Simulation summary

| compound | symmetry | system | theory | calculated largest spacing between adjacent energy levels near the Fermi level [eV] | calculated energy gap between occupied and unoccupied states [eV] |
|---|---|---|---|---|---|
| Zn$_{6}$SeTe$_{5}$ | Pm | Vac$_{Te}^{×}$ (site 4 of 5), 24-atom supercell | r2SCAN | 0.747 | 0.747 |